Hf<sub>8</sub>RhCu<sub>3</sub> (P4/mmm, No. 123) | r2SCAN | absorption cross section per unit volume of a small sphere in water from 400 to 700 nm: 13 μm²/μm³ | absorption cross section per unit volume of a small sphere in water from 700 to 1350 nm: 5.4 μm²/μm³